Zn2ScSbO6 in R3 | r2SCAN | formation energy -2.18 eV/atom
ScIn2Te4 in R-3m | rev-vdW-DF2 | formation energy -0.56 eV/atom